- monoclinic NaInSe₂ [C2, #5]: DFT-PBEsol (remark: doubtful) average high-frequency dielectric constant 6.856, n∞ (orientational average) 2.618
- monoclinic TeSe₃O₈ [C2, #5]: DFT-PBEsol average high-frequency dielectric constant 5.352, n∞ (orientational average) 2.313
- monoclinic SrCa₂PbTe₃Se [Pm, #6]: DFT (r2SCAN) average high-frequency dielectric constant 6.991, n∞ (orientational average) 2.644
- Cs2Ac2Se3S [Pm]: DFT (r2SCAN) average high-frequency dielectric constant 4.370, n∞ (orientational average) 2.091
- AlAsSiSe [P3m1]: DFT (LDA) (remark: doubtful) average high-frequency dielectric constant 9.201, n∞ (orientational average) 3.033
- orthorhombic K₃AgCl₄ [Cmmm, #65]: DFT (LDA) average high-frequency dielectric constant 2.864, n∞ (orientational average) 1.692
- orthorhombic Ca₂SnSe₂S [Imm2, #44]: DFT-PBEsol (remark: doubtful) average high-frequency dielectric constant 10.38, n∞ (orientational average) 3.221
- LiIrTe2 [R-3m]: DFT (r2SCAN) (remark: doubtful) average high-frequency dielectric constant 14.29, n∞ (orientational average) 3.780